First-principles data

Formula & Space group & System & Functional & Remark & Formation energy [eV/atom] \\
\hline
trigonal MgHg$_{2}$Se$_{3}$ (magnesium mercury selenide) & P$\bar{3}$m1 & - & LAK & doubtful: it includes the strain energy of another functional's geometry & -0.27 \\
rhombohedral MgHf$_{2}$C (magnesium hafnium carbide) & R3m & - & RPA@PBEsol & doubtful: it includes the strain energy of another functional's geometry & -0.48 \\
monoclinic MnMoSe$_{3}$Te & Pm & - & r²SCAN+rVV10 & doubtful: it includes the strain energy of another functional's geometry & -0.43 \\
tetragonal PtPdSi (platinum palladium silicide) & P4/nmm & - & vdW-DF3-opt1 & doubtful: it includes the strain energy of another functional's geometry & -0.63 \\
Ba2SrWSe6 & C2/m & - & HSE06 & - & -1.30 \\
trigonal Au$_{2}$TiF$_{6}$ (gold titanium fluoride) & P$\bar{3}$1m & - & r2SCAN & - & -2.21 \\
orthorhombic Cu$_{3}$NiAl$_{6}$ intermetallic & Amm2 & - & PBEsol & - & -0.21 \\
tetragonal MnFeSn$_{2}$ intermetallic & P4/mmm & - & LDA & not the ground state; doubtful: it includes the strain energy of another functional's geometry & 0.39 \\
TiNb2AlC3 & R3m & - & LDA & doubtful: it includes the strain energy of another functional's geometry & -0.39 \\
monoclinic CaPdAgSn$_{2}$ intermetallic & C2 & - & MS-PBEl & doubtful: it includes the strain energy of another functional's geometry & -0.54 \\
orthorhombic Nb$_{6}$AgPd$_{3}$ intermetallic & Amm2 & - & vdW-DF2 & doubtful: it includes the strain energy of another functional's geometry & -0.08 \\
orthorhombic CuCo$_{5}$ intermetallic & Cmmm & - & HSE06 & doubtful: the cell isn't fully relaxed & -0.11 \\
LiAlSn2O6 & Pmm2 & - & revTPSS & doubtful: it includes the strain energy of another functional's geometry & -1.82 \\
tetragonal Ag$_{4}$Ni$_{4}$Bi intermetallic & I4/mmm & - & r2SCAN & - & 0.31 \\
tetragonal Co$_{4}$Al$_{3}$Si (cobalt aluminum silicide) & P4/mmm & - & LDA & - & -0.68 \\
ZnPtO3 & Cmmm & - & r2SCAN & - & -0.98 \\
tetragonal ThCuSbO & P4/nmm & - & HSE06 & doubtful: it includes the strain energy of another functional's geometry & -1.90 \\
tetragonal CaCuAsF & P4/nmm & - & r2SCAN & - & -1.93 \\
orthorhombic Ba$_{2}$RhPdSn$_{4}$ intermetallic & Amm2 & - & LDA & doubtful: it includes the strain energy of another functional's geometry & -0.72 \\
Ti4CoNi3 & P-1 & P-1 order with 38% unlike pairs & PBEsol & - & -0.42 \\
tetragonal WCoNi$_{2}$Ge$_{2}$ (tungsten cobalt nickel germanide) & P4mm & - & PET-OMat-S (machine-learned potential) & - & 0.03 \\
MgCu2SnS4 & I-42m & - & RPA@r²SCAN & - & -0.84 \\
tetragonal Co$_{3}$Pt$_{4}$Cu intermetallic & P4/mmm & - & MACE-MPA-0 (machine-learned potential) & - & -0.11 \\
trigonal Mg$_{2}$Ga$_{2}$O$_{2}$Se$_{3}$ & P$\bar{3}$m1 & - & SevenNet-l3i5+D3(BJ) (machine-learned potential) & - & -1.36 \\